| Formula | Space group | Case | expt. | Method | Remark | Result |
|---|---|---|---|---|---|---|
| VRh2Ga | #123 | neutral Ga monovacancy, 32-atom supercell | - | PBEsol | - | density of states within about 0.4 eV of the Fermi energy 0.757 states/eV per atom |
| Mg4PtCu | I422 | neutral Pt-on-Cu antisite, 48-atom cell, from the pure elements | - | r²SCAN+SOC | doubtful: it includes the strain energy of another functional's geometry | ΔEf -1.75 eV |
| FeCo5Ga6 | Immm | (001) surface, 6.0 Å film | - | PBEsol | - | specific surface energy 1.84 J/m² |
| ordered Mg1.5Zn1.5La | #160 | (11-20) face, 7.5 Å slab | - | r2SCAN | - | ⟨dNN⟩ 2.989 Å; separation of the film's two opposite outermost atomic planes 6.194 Å; minimum distance between any two atoms 2.935 Å |
| PtPdAgGa | #99 | neutral Ga monovacancy, relative to the pure elements, supercell of 32 atoms | - | PBEsol | doubtful | ΔEf 1.91 eV |
| MnAlSi | #62 | - | - | PBEsol | doubtful | hole effective mass (harmonic mean over directions) 1.177 m₀ |
| ordered Ta1.75Nb0.25N | #156 | neutral Nb monovacancy, 48-atom supercell | - | r²SCAN+SOC | - | density of states within about 0.4 eV of the Fermi energy 0.418 states/eV per atom |
| Mg5BeNiO8 | #71 | - | - | AK13 | - | conduction-band effective mass 1.40 m₀ |
| Ni2Sn3 | - | film, in (0001) orientation,, approximately 12 Å thick | - | LDA | - | theoretical bandgap energy 0.00 eV |
| Sr5Ge2Sb | #69 | neutral Sb-on-Ge antisite, 32-atom supercell | - | HSEsol | - | density of states within about 0.4 eV of the Fermi energy 0.281 states/eV per atom |
| WSeTe | #12 | 2D form, layer number N = 1 | - | rVV10 | - | heat of formation -0.13 eV per atom |
| Cr2Mn3Al | #123 | - | - | MACE-MPA-0 (machine-learned potential) | without LO-TO splitting | highest phonon wavenumber at q = 0 (without LO–TO splitting) 271 cm-1 |
| ordered Mg0.2Zn0.8Zr | #123 | (101) face, 9.7 Å slab | - | r2SCAN | - | density of states within about 0.2 eV of the Fermi energy 0.930 states/eV per atom |
| Pd2Au3AgIn3 | P-62m | neutral Ag-on-In antisite, 27-atom cell | - | GAM | - | density of states within about 0.4 eV of the Fermi energy 0.334 states/eV per atom |
| MgHf2Pd9 | #123 | neutral Pd monovacancy (site 2 of 4), 24-atom supercell | - | r2SCAN | - | density of states within about 0.4 eV of the Fermi energy 0.428 states/eV per atom |
| rock-salt ZnO | Fm-3m | Ca substituting for Zn, 1 in 27 | undoped ZnO (phase not stated): band gap = 3.37 eV (bulk literature value) | PBE0-1/3 | - | theoretical widest band gap in the vicinity of the Fermi level 4.442 eV; theoretical energy gap between occupied and unoccupied states 4.442 eV |